DFT-PBEsol run on L12 TiAl3 finished: electronic density of states near the Fermi level (within about 0.2 eV) = 0.592 states/eV per atom, mean carrier speed at the Fermi energy = 5.206 10⁵ m/s
BEEF-vdW run on Mg2Zn3Al2, (010) film, about 10 Å thick (on the ordered crystal's own axes), with Hg for the outermost Mg finished: electronic density of states near the Fermi level (within about 0.2 eV) = 0.385 states/eV per atom
DFT-r2SCAN run on Y2FeGa6(111) (space group Fm-3m, #225), 9.9-Å-thick slab finished: electronic density of states near the Fermi level (within about 0.2 eV) = 0.412 states/eV per atom, maximum local spin moment = 2.668 Bohr magnetons
DFT-r2SCAN run on MgScZr2, (110) film, about 9 Å thick, with Li for the outermost Mg finished: electronic density of states near the Fermi level (within about 0.2 eV) = 1.332 states/eV per atom
DFT-r2SCAN run on VAu3 (space group P63/mmc, #194) (remark: not the ground state) finished: electronic density of states near the Fermi level (within about 0.2 eV) = 0.859 states/eV per atom, spin polarization ratio near the Fermi energy = 45.05 %, maximum local spin moment = 2.471 Bohr magnetons
DFT-r2SCAN run on ScHfIrPd(110) (space group F-43m, #216), 9.2-Å-thick slab (remark: doubtful) finished: electronic density of states near the Fermi level (within about 0.2 eV) = 0.559 states/eV per atom
r2SCAN+SOC run on ScAuAg (space group P4/mmm), (110) surface, 7.4 Å film finished: electronic density of states near the Fermi level (within about 0.2 eV) = 0.653 states/eV per atom
DFT-PBEsol run on IrRh2Zn (space group I-4m2), (100) surface, 3.8 Å film finished: electronic density of states near the Fermi level (within about 0.2 eV) = 1.186 states/eV per atom
DFT (LDA) run on Sr2BiF2, film, in (101) orientation,, thickness ≈ 8 Å, indices referred to the ordered cell finished: electronic density of states near the Fermi level (within about 0.2 eV) = 0.268 states/eV per atom
DFT-PBEsol run on ZrMnGe, film, in (001) orientation,, thickness t ≈ 14 Å (ordered-cell indices), Hf substitution at the outermost Zr sites finished: electronic density of states near the Fermi level (within about 0.2 eV) = 0.787 states/eV per atom, spin polarization ratio near the Fermi energy = 11.99 %, maximum local spin moment = 1.160 Bohr magnetons
rev-vdW-DF2 run on Li2CuSn2 (space group I41/amd, #141) finished: electronic density of states near the Fermi level (within about 0.2 eV) = 0.269 states/eV per atom
DFT-HSE06 run on Hf3RuZn2, film, in (110) orientation,, ca. 9 Å thick, outermost ruthenium exchanged for manganese finished: electronic density of states near the Fermi level (within about 0.2 eV) = 0.658 states/eV per atom
mBEEF run on La2Pd4P3(100) (space group I-4m2, #119), 4.2-Å-thick slab finished: electronic density of states near the Fermi level (within about 0.2 eV) = 0.618 states/eV per atom
DFT-r2SCAN run on Co2NiAl3 (space group P3m1, #156) finished: electronic density of states near the Fermi level (within about 0.2 eV) = 0.681 states/eV per atom, spin polarization ratio near the Fermi energy = -52.40 %, maximum local spin moment = 1.695 Bohr magnetons
DFT-r2SCAN run on MgIr2Sn2 (space group P-3m1, #164) finished: electronic density of states near the Fermi level (within about 0.2 eV) = 0.376 states/eV per atom
HISS run on Nb4V2Mo3(10-10) (space group P-3m1, #164), 3.9-Å-thick slab finished: electronic density of states near the Fermi level (within about 0.2 eV) = 0.920 states/eV per atom
DFT-r2SCAN run on YPt2In (space group P21/m), (010) surface, 8.7 Å film finished: electronic density of states near the Fermi level (within about 0.2 eV) = 0.417 states/eV per atom
DFT-PBEsol run on tetragonal CePdAl3(100), 6.4-Å-thick slab finished: electronic density of states near the Fermi level (within about 0.2 eV) = 2.461 states/eV per atom
DFT-PBEsol run on SrCuBi (space group P-6m2), (11-20) surface, 9.1 Å film finished: electronic density of states near the Fermi level (within about 0.2 eV) = 0.208 states/eV per atom
DFT (LDA) run on Zr3Co2PdAl3(10-10) (space group P-62m, #189), 12.0-Å-thick slab finished: electronic density of states near the Fermi level (within about 0.2 eV) = 0.816 states/eV per atom
r2SCAN+SOC run on AuPd2InSn2 (space group P-3m1, #164) finished: electronic density of states near the Fermi level (within about 0.2 eV) = 0.388 states/eV per atom
DFT-HSE06 run on SmAu2Si2 (space group I4/mmm), (100) surface, 4.3 Å film finished: electronic density of states near the Fermi level (within about 0.2 eV) = 0.463 states/eV per atom, spin polarization ratio near the Fermi energy = -7.43 %, maximum local spin moment = 5.915 Bohr magnetons
BEEF-vdW run on Co2C (space group Pnnm), (110) surface, 12.2 Å film finished: electronic density of states near the Fermi level (within about 0.2 eV) = 0.955 states/eV per atom, spin polarization ratio near the Fermi energy = -35.43 %, maximum local spin moment = 1.090 Bohr magnetons
r2SCAN+rVV10 run on Co2Ni3 (space group R-3m, #166) finished: electronic density of states near the Fermi level (within about 0.2 eV) = 0.977 states/eV per atom, spin polarization ratio near the Fermi energy = -71.98 %, maximum local spin moment = 1.944 Bohr magnetons